{"compound": "Ag2Cu3", "space_group": "R-3m", "system": "(10-11) face, slab thickness = 9.4 Å", "method": "DFT (r2SCAN)", "mean distance to the nearest neighbour [Å]": 2.525, "distance between the film's outermost nuclei [Å]": 8.375, "shortest distance between two atoms [Å]": 2.426}